Computed values

According to HISS + transition-state theory with r2SCAN prefactors, interstitial O in amorphous InGaZnO4 of low density (4.75 g/cm³) (mean over sites) (remark: a learned potential made the glass; not checked against measurements; it may sooner change its charge at most sites; a lower hop is often missed) has a log10 of the lowest-barrier hop rate per second, charge 0, O-O bond passing to another pair of O, at 100 °C of -12.7, a log10 of the lowest-barrier hop rate per second, charge 0, O-O bond passing to another pair of O, at 250 °C of -5.3 and a log10 of the lowest-barrier hop rate per second, charge 0, O-O bond passing to another pair of O, at 400 °C of -1.2.
According to DD-PBE0 + transition-state theory with r2SCAN prefactors, interstitial F in amorphous In-Zn-O with an In/Zn atomic ratio of 2/1 (averaged across sites) (remark: a learned potential made the glass; not checked against measurements; a lower hop is often missed; one hop doesn't show how mobile it is) has a log₁₀(k/s⁻¹) for the lowest-barrier F hop to another site, q = -1, 100 °C of -0.4, a log₁₀(k/s⁻¹) for the lowest-barrier F hop to another site, q = -1, 250 °C of 3.4 and a log₁₀(k/s⁻¹) for the lowest-barrier F hop to another site, q = -1, 400 °C of 5.5.